Compound  Symmetry  System  Functional  Remark  Result
CdZnGe4O10  Amm2, orthorhombic  -0.8% biaxial strain in the (001) plane  LDA  -  me* 0.22 m_0
intermetallic CuFeNi6  Cmmm, orthorhombic  -  GGA-PBEsol  -  E_f 0.0 eV per atom
In2AlP2As  P3m1, trigonal  -  GW (G0W0@PBE)  -  calculated Eg 1.4 eV
K2RbBiI6  Fm-3m  -  r²SCAN  -  calculated Eg^dir 3.225 eV
LiTiZr2  Pmm2  at 6 GPa  LDA  -  density of electronic states g(E) within roughly 0.2 eV on either side of the Fermi level 1.270 states/eV per atom; mean Fermi velocity ⟨vF⟩ 2.446 10⁵ m/s
Ta3Ti2C5 (tantalum titanium carbide)  C2/m, monoclinic  -  r²SCAN  -  shortest Ta nearest-neighbour distance 2.191 Å; d_max from Ta to its first coordination shell 2.240 Å
Ge3HfSn2O9  P4mm, tetragonal  -  rVV10  doubtful  mh* (harmonic average over directions) 1.719 m_0
Nb4AlN5 (niobium aluminum nitride)  C2/m, monoclinic  -  PET-OMat-S (machine-learned potential)  -  V/N 11 A^3/atom